Calculated properties

TaNb5N6 (tantalum niobium nitride) (C2/m) (under biaxial strain of +2% in the (001) plane) was studied in DFT-PBEsol, where its maximum first-shell bond length around nitrogen equals 2.266 angstrom and its out-of-plane strain ε⊥ for the (001) orientation equals -1.533 %.

Ga3AlN4 (gallium aluminum nitride) (Cm) (-2.4% [001] uniaxial strain) was studied in DFT-PBEsol, where its maximum first-shell bond length around nitrogen equals 1.957 angstrom and its ⟨ε⊥⟩ equals 0.606 %.

Within DFT-PBEsol, Ge3Si3N8 (Cc) (under biaxial strain of +1% in the (001) plane) is found to have a maximum first-shell bond length around nitrogen of 1.876 angstrom and an out-of-plane strain ε⊥ for the (001) orientation of -0.598 %.

BaSiN2 (Cmce) (-1% [010] uniaxial strain) was studied in DFT-PBE, where its maximum first-shell bond length around nitrogen equals 1.790 angstrom and its ⟨ε⊥⟩ equals 0.208 %.

Within DFT-PBE, HfTaNbN3 (hafnium tantalum niobium nitride) (Imm2) is found to have a maximum first-shell bond length around nitrogen of 2.378 angstrom.

Within DFT-PBE, WMoN2 (tungsten molybdenum nitride) (Pmm2) (under biaxial strain of +1.5% in the (010) plane) is found to have a maximum first-shell bond length around nitrogen of 2.253 angstrom and an out-of-plane strain ε⊥ for the (010) orientation of -0.964 %.

Nb2TaCN2 (C2) (under biaxial strain of +1.2% in the (100) plane) was studied in DFT (LDA), where its maximum first-shell bond length around nitrogen equals 2.251 angstrom and its out-of-plane strain ε⊥ for the (100) orientation equals -0.783 %.

Within DFT-PBE, SnGe3Si2N8 (Pm) (-0.75% [100] uniaxial strain) (remark: doubtful: the result may have an error that comes from the set-up or the analysis) is found to have a maximum first-shell bond length around nitrogen of 2.011 angstrom.

Ge2SiN4 (Pm) (under biaxial strain of +3% in the (001) plane) was studied in DFT-PBEsol, where its maximum first-shell bond length around nitrogen equals 1.891 angstrom and its out-of-plane strain ε⊥ for the (001) orientation equals -2.419 %.

Within DFT-PBE, YSc2In2N5 (Immm) (-0.8% biaxial strain in the (001) plane) is found to have a maximum first-shell bond length around nitrogen of 2.406 angstrom and an out-of-plane strain ε⊥ for the (001) orientation of 0.450 %.

InGaAlN3 (indium gallium aluminum nitride) (Imm2) was studied in DFT-PBEsol, where its maximum first-shell bond length around nitrogen equals 2.135 angstrom.

Within DFT-PBE, AlGaNP (Pmm2) (under biaxial strain of +1% in the (010) plane) is found to have a maximum first-shell bond length around nitrogen of 2.094 angstrom.